Calculated properties

monoclinic C16H12Cl2OS (P21, monoclinic); r²SCAN+rVV10; electron density-of-states effective mass 12 mₑ; effective conduction band density of states (300 K) 1e+21 per cm³; spacing of the two lowest CBs 0.00 eV; hole eff. mass 2.9 mₑ; DOS effective mass m*_DOS (holes) 3.2 mₑ; effective density of states in the valence band at room temperature 1.4e+20 per cm³